Computed values

Formula	System	Functional	Remark	Result
Ga,Sc-codoped m-ZrO₂ (P21/c), 3.12% Ga and 3.12% Sc per cation site, compensating V_O on 1.56% of O sites	unstressed, disorder represented by a single Zr₃₀GaScO₆₃ quasirandom cell	HSE	-	⟨ε^S⟩, static relative permittivity 19.7; smallest principal static relative permittivity, strain-clamped 17.1; intermediate principal static dielectric constant at constant strain 20.3; maximum principal value of the clamped static dielectric tensor (constant strain) 21.6
anatase TiO2 with 1 Zn for Ti and 2 F for O in 8 formula units	lowest arrangement found, stress-free, space group P-42m, the ideal anatase cell's axes a ≤ b, single domain at 0 K and fixed strain	LDA	the same calculation in r2SCAN+rVV10 missed its lab check	average static dielectric constant 40.1; ε_a(0) 48.1; b-axis static k value 48.1; static permittivity parallel to the c axis 23.9
Mn-doped, O-deficient tetragonal HfO₂ (P42/nmc) with Mn on 6.25% of cation sites and compensating vacancies on 3.12% of O sites	unstressed, disorder represented by a single Hf₃₀Mn₂O₆₂ quasirandom cell	GGA-PBEsol	the same calculation in r2SCAN+rVV10 missed its lab check; the tetragonal cell is distorted, and is tetragonal only on average	⟨ε^S⟩, static relative permittivity 29.5; smallest principal static relative permittivity, strain-clamped 24.4; intermediate principal static dielectric constant at constant strain 28.5; maximum principal value of the clamped static dielectric tensor (constant strain) 35.5
Pca2₁ ZrO₂ with 6.25% Sr on cation sites, compensated by vacancies on 3.12% of O sites	(111) film, 0% epitaxial strain, one Zr₃₀Sr₂O₆₂ SQS supercell	GGA-PBEsol	not checked against measurements	⟨ε^S⟩, static relative permittivity 26.9; static relative permittivity ε_r along the film normal at constant strain 28.2; direction-averaged optical permittivity 5.36; ε_11^S (static, a = long axis) 23.4; ε_22^S (static) 27.5; static dielectric constant along the polar c axis at fixed strain 29.7
V/N co-substituted polar orthorhombic ZrO₂, V at 12.5% of the cation sublattice and N at 6.25% of the anion sublattice	unstressed, disorder represented by a single Zr₂₈V₄O₆₀N₄ quasirandom cell	GGA-PBEsol	a more distorted form of the stress-free polar phase is lower	⟨ε^S⟩, static relative permittivity 31.0; ε_11^S (static, a = long axis) 22.9; ε_22^S (static) 35.0; static dielectric constant along the polar c axis at fixed strain 35.1
vacancy-compensated N-doped ZrO₂ (monoclinic, P21/c) with 3.12% N on anion sites and 1.56% vacancies on O sites	epitaxially matched to polar-phase (111) at -2% in-plane biaxial strain, oriented to minimize its own energy, Zr₃₂O₆₁N₂ cell	GGA-PBEsol	not checked against measurements; the monoclinic phase is strongly distorted	⟨ε^S⟩, static relative permittivity 23.5; static out-of-plane κ at fixed strain, long axis ≈55° and twofold axis ≈55° from the film normal, normal within its acute angle 23.9; direction-averaged optical permittivity 5.41; smallest principal static relative permittivity, strain-clamped 18.4; intermediate principal static dielectric constant at constant strain 23.7; maximum principal value of the clamped static dielectric tensor (constant strain) 28.6
V,N-codoped t-Hf₀.₅Zr₀.₅O₂ (P42/nmc) with 6.25% V on the cation sublattice and 3.12% N on the anion sublattice	unstressed, disorder represented by a single Hf₁₅Zr₁₅V₂O₆₂N₂ quasirandom cell	r²SCAN	the same calculation in r2SCAN+rVV10 missed its lab check; the tetragonal cell is distorted, and is tetragonal only on average; the cell is held, and may deform if free; the atoms moved further after the cell was relaxed, which leaves some stress	⟨ε^S⟩, static relative permittivity 51.4; smallest principal static relative permittivity, strain-clamped 19.4; intermediate principal static dielectric constant at constant strain 62.0; maximum principal value of the clamped static dielectric tensor (constant strain) 72.8
polar orthorhombic (Pca21) HfO2 with Lu on 6.25% of the cation sites and Ta on 6.25% of the cation sites	stress-free, one quasi-random Hf28Lu2Ta2O64 cell	HSE	-	⟨ε^S⟩, static relative permittivity 21.3; ε_11^S (static, a = long axis) 18.8; ε_22^S (static) 23.3; static dielectric constant along the polar c axis at fixed strain 21.8